Task: estimate the DFT-r2SCAN result for interstitial H near the interface of Si3N4 on the polar faces of GaN (4.9 Å into the GaN from interface 2, the N face, (000-1), of GaN against Si3N4, bonded to 1 N at charge +1, bonded to 3 Ga at charge -1) (remark: one site in one model; shallow levels aren't counted).
Answer: stable charge state across the GaN band gap 1 e

Task: estimate the TASK result for Al on Ga's site near the interface of Al2O3 on GaN(0001) (0.8 Å into the GaN from interface 1, the Ga face, (0001), of GaN against Al2O3, at a site bonded to 3 N + 1 O) (remark: one site in one model; shallow levels aren't counted).
Answer: stable charge state across the GaN band gap 0.00 e